## HfO2(-111) (monoclinic, hydroxylated, 2.3 terminal OH nm⁻² + 2.3 bridging OH nm⁻²), O atom (in C6H15O3Si; bonded to C and Si, and to Hf of the surface; one of 2 alike) of the adsorbed product of the step O-H* + Si(OEt)4 → O-Si(OEt)3* + EtOH, 0.76 nm⁻² coverage
r²SCAN ΔSCF on r²SCAN+rVV10 geometries results
remark: its lab check passed, but had no case like this; the product may have lower forms
O 1s BE (vs. E_vac of the adsorbate-free surface, one-point calibration to experiment): 537.22 eV
XPS chemical shift of O 1s from the substrate component: 2.01 eV
O 1s core-level shift excluding final-state screening, relative to the same line of the substrate: 1.03 eV
ΔBE_final(O 1s) vs. substrate peak: 0.98 eV

## amorphous SiO2 with 4.1 Si-CH3 per nm², surface O atom (bonded to Si, and to O of the adsorbate; 1.5 Å below the adsorbate-free surface's top heavy atom) beside adsorbed atomic O, coverage 0.69 per nm²
r²SCAN ΔSCF on r²SCAN+rVV10 geometries results
remark: its lab check passed, but had no case like this; one small patch, and a learned potential made the glass; at best metastable, as a reacted form is lower; a bond of the surface opens; less sure, as electrons probably drifted into a level that the hole pulls down
O 1s BE (vs. E_vac of the adsorbate-free surface, one-point calibration to experiment): 538.07 eV
XPS chemical shift of O 1s from the substrate component: 0.74 eV
ΔBE_final(O 1s) vs. substrate peak: -0.42 eV

## hydroxylated α-Al2O3(0001) surface with 15.3 bridging OH groups per nm², surface O atom (bonded to H and 2 Al, and to Zn of the adsorbate; donating 2 H bonds to O; level with the adsorbate-free surface's top heavy atom; one of 2 alike) beside the adsorbed product of the step O-H* + ZnEt2 → O-ZnEt* + C2H6, 0.73 nm⁻² coverage
HSE06 ΔSCF on r²SCAN+rVV10 geometries results
remark: its lab check passed, but had no case like this; the product may have lower forms
O 1s BE (vs. E_vac of the adsorbate-free surface, one-point calibration to experiment): 535.37 eV
XPS chemical shift of O 1s from the substrate component: 1.21 eV